First-principles data

KCrAs [P4/nmm, #129] / r²SCAN+rVV10 / E_form -0.4 eV atom⁻¹
Sc9Be4Si8Te3 [P-62m] / DFT (r2SCAN) / E_form -0.8 eV atom⁻¹
VCoB [Pnma] / DFT (PBE) / E_form -0.6 eV atom⁻¹
Cu3Au-type La3In / DFT (r2SCAN) / E_form -0.4 eV atom⁻¹
ScAlCO [P63mc, #186] / r²SCAN+rVV10 / E_form -2.0 eV atom⁻¹
YbAuGe [P63/mmc, #194] / DFT (PBE) / E_form -0.7 eV atom⁻¹
(C12H8Cl)Cl [P21, #4] / r²SCAN+D4 / E_form 0.1 eV atom⁻¹
Sr2CuTcO5 [Pmmm, #47] / DFT (r2SCAN) / E_form -2.2 eV atom⁻¹
NaH2PO4 [Fdd2, #43] / r²SCAN+rVV10 / E_form -2.0 eV atom⁻¹; vs measured: NaH2PO4 (P21/c): formation enthalpy -1536.8 kJ/mol (298 K)
TlAuS2 [C2/c, #15] / DFT (r2SCAN) / E_form -0.2 eV atom⁻¹
Rb4ZnFe2GeS8 [P2, #3] / DFT (r2SCAN) / E_form -1.0 eV atom⁻¹
Au2SnF8 [P-1, #2] / r²SCAN+rVV10 / E_form -1.8 eV atom⁻¹
Rb2GeBr6 [Fm-3m, #225] / r²SCAN+rVV10 / E_form -1.3 eV atom⁻¹
Rb2CaOsO6 [Fm-3m, #225] / DFT (PBE) / E_form -1.7 eV atom⁻¹
Zn2P2S6 [C2/m, #12] / HSEsol / E_form -0.5 eV atom⁻¹
K2VF5 [P4/mmm] / r²SCAN+U / E_form -3.2 eV atom⁻¹